First-principles data

Formula	Symmetry	System	Functional	Remark	Result
alpha-cesium lead bromide	-	-	hybrid DFT (HSE06)	-	calculated band-gap energy 2.09 eV
HfPtSi(001) surface	Pnma	15.0 Å thick film	r²SCAN+D3(BJ)-ATM	-	electron work function 4.20 eV
GeSi4C4Sn	Cm	phosphorus at the silicon position (site 1 of 4), 1 out of 12	SevenNet-l3i5 (machine-learned potential)	-	ΔE_sub 1.00 eV
ScInN2(110) surface	P4/mmm	9.1 Å thick film	SCAN	doubtful: it includes the strain energy of another functional's geometry	surface energy γ 1.11 J m⁻²